DFT results

## tetragonal ZrNi₂Al₅ (space group #139), Ti dopant on a Zr site, 1/5 substitution
HSE06 results
substitution energy: 0.62 eV

## tetragonal LaCoBN (space group #129), Al dopant on a B site, 1/8 substitution
r2SCAN+SOC results
substitution energy: 1.11 eV

## orthorhombic La₂AlSi (space group #26), Pb dopant on a Si site, 1/8 substitution
MACE-MPA-0 (machine-learned potential) results
substitution energy: 0.58 eV

## two-layer pseudowollastonite (calcium metasilicate), Fe dopant on a Si site (site 1 of 2), 1/6 substitution
r2SCAN results
substitution energy: 5.81 eV

## rocksalt tin telluride (space group #225), Cr dopant on a Sn site, 1/16 substitution
PBEsol results
substitution energy: 1.37 eV

## monoclinic MgPd₇Sb₂As₂ (space group #12), Pb dopant on an As site, 1/8 substitution
r2SCAN results
remark: doubtful
substitution energy: 0.74 eV

## Ga2Al2BAs5 (space group R3m), Sn substituting for Al (site 2 of 2), 1 in 8
LDA results
remark: doubtful: it includes the strain energy of another functional's geometry
substitution energy: 1.81 eV

## rhombohedral Pb₄SnSSe₄ (space group #160), As dopant on a S site, 1/4 substitution
r2SCAN results
remark: doubtful
substitution energy: 1.35 eV

## tetragonal Rb₂TeO₂F₄ (space group #87), Cs dopant on a Rb site, 1/8 substitution
rev-vdW-DF2 results
remark: doubtful: it includes the strain energy of another functional's geometry
substitution energy: -0.03 eV

## B2 PdCu (space group Pm-3m), Au substituting for Pd, 1 in 16
r2SCAN+SOC results
substitution energy: -0.20 eV

## cubic MgScPtAu (space group #216), Ag dopant on an Au site, 1/16 substitution
r2SCAN results
substitution energy: 0.85 eV

## trigonal SrMn₂Sb₂ (space group #164), Si dopant on a Sb site, 1/12 substitution
HSE06 results
remark: doubtful: it includes the strain energy of another functional's geometry
substitution energy: 1.83 eV

## monoclinic TiNi₂Al₅ (space group #10), In dopant on an Al site (site 3 of 4), 1/20 substitution
LDA results
remark: doubtful: it includes the strain energy of another functional's geometry
substitution energy: 0.90 eV

## CaGeO3 perovskite (space group Pnma), Sr substituting for Ca, 1 in 8
r2SCAN+D3(BJ)+SOC results
substitution energy: 0.43 eV

## Sr2CdAsSb (space group Cmc21), Se substituting for Sb, 1 in 6
optB88-vdW results
remark: doubtful: it includes the strain energy of another functional's geometry
substitution energy: -0.80 eV

## trigonal BaGaSnH (space group #156), Sb dopant on a Sn site, 1/9 substitution
PBEsol results
remark: doubtful
substitution energy: -0.11 eV